First-principles data

| Compound | Symmetry | Functional | Result |
|---|---|---|---|
| AgScP2O7 | C2 | r2SCAN | bulk modulus 133 GPa |
| AgGaAl | P3m1 | r2SCAN | electrons per atom (filled shells, Al 3p) 2.2; band centre from the Fermi level (filled shells, Al 3p) -4.34 eV |
| VMo4Cr | P4/mmm | r2SCAN | permittivity at 633 nm (ε1) 0.50; permittivity at 633 nm (ε2) 34 |
| SrSiAs2 | C2/c | r2SCAN+rVV10 | electron mass (along a) 0.31 m_e; electron mass (along b) 0.34 m_e; electron mass (normal to the ab plane) 0.99 m_e |
| Ba4Cu3TiO9 | Pm-3n | r2SCAN | volume 14 Å³/atom |
| Pd9Si2Sb | P4/mmm | r2SCAN | field gradient Vzz (Si) -0.31 ×10²¹ V/m²; field gradient's asymmetry (Si) 0.00; field gradient Vzz (Sb) 4.89 ×10²¹ V/m²; field gradient's asymmetry (Sb) 0.00; quadrupole coupling size (Sb) 64.2 MHz; highest NQR line (Sb) 19.3 MHz |
| Mg3Mn4O7 | Immm | r2SCAN+U | volume 10 Å³/atom |
| CaFe2Ge2 | C2/m | r2SCAN | field gradient Vzz (Ge) 7.23 ×10²¹ V/m²; field gradient's asymmetry (Ge) 0.01; quadrupole coupling size (Ge) 34.3 MHz; highest NQR line (Ge) 5.71 MHz |
| Sn2SeCl2 | R-3m | r2SCAN+rVV10 | mean Bader charge (Sn) 1.15 e; mean Bader charge (Se) -0.97 e; mean Bader charge (Cl) -0.66 e |
| Pt2SnTe3 | P-3m1 | r2SCAN+rVV10 | resistivity times mean free path along worst axis 30.7 ×10⁻¹⁶ Ω m² |
| CdInSnCl5 | C2/c | r2SCAN+rVV10 | nearest neighbours (Cd–Cl) 2.48 Å; nearest neighbours (Sn–Cl) 2.75 Å; nearest neighbours (In–Cl) 2.91 Å |
| NaCu3Te2 | R-3m | HSE06 | calculated band gap 1.0 eV |
| Cd2GeP4 | Pnma | r2SCAN | bulk over shear modulus 2.19; longitudinal sound speed 4.68 km/s; transverse sound speed 2.49 km/s; mean sound speed 2.78 km/s; Debye temperature 296 K; minimum lattice thermal conductivity 0.69 W/(m K) |
| TlTbIn2Cl6 | R3 | r2SCAN+rVV10 | electron mass (in the ab plane) 1.6 m_e; electron mass (along c) 0.69 m_e |
| AcCr4Se8 | R-3m | r2SCAN+rVV10 | energy of formation -1.1 eV/atom |
| Ca7Au3 | Pbca | r2SCAN | mean Bader charge (Ca) 1.17 e; mean Bader charge (Au) -2.72 e |
| Sc8FeAl2 | C2/m | r2SCAN | states at the Fermi level per eV per atom of its element (Sc 3d) 0.75; states at the Fermi level per eV per atom of its element (Fe 3d) 0.36; states at the Fermi level per eV per atom of its element (Al 3p) 0.25 |
| YbBi2 | Cmcm | r2SCAN+rVV10 | unscreened plasma energy of free electrons 4.47 eV; least unscreened plasma energy over polarisations 2.03 eV; lowest plasmon 14.01 eV; plasmonic quality −ε1/ε2 at 633 nm 0.40; sunlight absorbed by an opaque piece 34 %; daylight through a 10 nm film 27 % |
| LaYMo2O8 | I-4 | r2SCAN+U shifted to the HSE06 gap | refractive index at 589 nm (across c) 2.33; refractive index at 589 nm (along c) 2.22 |
| lutetium pyrogermanate (Lu2Ge2O7) | P-1 | r2SCAN | energy above hull 46 meV/atom; cohesive energy 6.09 eV/atom; density 7.48 g/cm³ |
| Ba3Ag9Zn2 | Immm | r2SCAN | mean Bader charge (Ba) 1.26 e; mean Bader charge (Ag) -0.43 e; mean Bader charge (Zn) 0.05 e |
| La4Pd12Cu | Im-3m | r2SCAN | permittivity at 633 nm (ε1) 13; permittivity at 633 nm (ε2) 16 |
| TlV(SO4)2 | R-3 | r2SCAN+U | energy of formation -1.8 eV/atom |
| TlMnIBr2 | P21/m | r2SCAN+U+rVV10 | sizes of spin moments (with spin-orbit coupling, Mn) 4.41 μB |
| Sc4Se3S2 | C2/m | r2SCAN | elastic constant (C44) 43.1 GPa; elastic constant (C55) 39.4 GPa; elastic constant (C66) 59.4 GPa; elastic constant (C15) 0.4 GPa; elastic constant (C25) -7.1 GPa; elastic constant (C35) 17.6 GPa |
| MgFePt6 | P4/mmm | r2SCAN | unscreened plasma energy of free electrons 5.44 eV; plasmonic quality −ε1/ε2 at 633 nm 0.44; sunlight absorbed by an opaque piece 32 %; daylight through a 10 nm film 15 %; mean interband ε2 from 800 to 2500 nm 47 |
| C14H12N2O4 | P-1 | r2SCAN+rVV10 | energy of formation -0.3 eV/atom |
| Sr2CoF6 | P21/c | r2SCAN+U | hole mass (along b) 34 m_e |
| double perovskite K2LiInF6 | - | r2SCAN | r2SCAN gap without the coupling 6.54 eV |
| Sb2AsSe | Cm | r2SCAN+rVV10 | resistivity times mean free path along worst axis 22.0 ×10⁻¹⁶ Ω m² |
| Na3Tm3ZrS8 | R-3m | r2SCAN shifted to the HSE06 gap | refractive index at 589 nm (across c) 2.50; refractive index at 589 nm (along c) 2.28 |
| Ba2MgPt | P3m1 | r2SCAN+rVV10 | mean Bader basin volume (Ba) 48.6 Å³; mean Bader basin volume (Mg) 19.1 Å³; mean Bader basin volume (Pt) 46.0 Å³ |